compound	space group	case	functional	remark	result
Lu4InGaN6	P2/m	-	GGA-PBEsol	-	bulk modulus 187 GPa
Cs2KZrOBr5	I4mm	-	r²SCAN	-	computed direct band gap 3.233 eV
Sr3In2O5Se	P4/mmm	-	r²SCAN	-	computed energy gap 1.4 eV
MgAgCl3	P-31m	-	SevenNet-0 (machine-learned potential)	doubtful: it relaxed to a cell whose proportions differ from the given one's by over 8%	V/N 26 A^3/atom
AcGaF6	R-3m	at 8 GPa	GGA-PBEsol	-	total (electronic + ionic) dielectric constant 11
ScTiZn4Al2	P4/mmm	-	r²SCAN	-	mean density of states in a window of roughly ±0.2 eV centred on E_F 0.426 states/eV per atom; spin polarization near the Fermi level 28.12 %; largest on-site spin moment 0.920 μB
Pt2ZnAl	P4/mmm	-	AM05	-	computed energy gap 0.0 eV
Hf2WPt	Fm-3m	-	r²SCAN	-	V/N 18 A^3/atom
YZn3Al4	P4/mmm	-	GGA-PBEsol	-	C33 134.3 GPa; C44 61.71 GPa; Poisson's ratio ν_H in the Hill approximation 0.277; longitudinal sound velocity v_l (polycrystalline) 5.571 km s⁻¹; polycrystalline transverse sound velocity 3.094 km s⁻¹; θ_D^el 393.9 K
Ta2CrRu	P4/mmm	-	GGA-PBEsol	without LO-TO splitting	maximum zone-center phonon frequency (no LO-TO splitting) 291 cm⁻¹
BSeCl	Amm2	[010] axis strained by +2%, remaining dimensions unchanged	r²SCAN+rVV10	-	strain energy E_s 0.355 meV atom⁻¹; uniaxial tensile stress (negative in compression) 0.302 GPa
WRuAl2	I4/mmm	at the lattice parameters of WRuNi2	r²SCAN	-	mean density of states in a window of roughly ±0.2 eV centred on E_F 0.546 states/eV per atom; average Fermi velocity 6.637 10⁵ m/s; direction-averaged ω_p 7.536 eV; in-plane Drude plasma frequency 7.768 eV; Drude plasma energy ħω_p along the c axis 7.049 eV; ⟨ρλ⟩ (orientational average) 6.366 10⁻¹⁶ Ω m²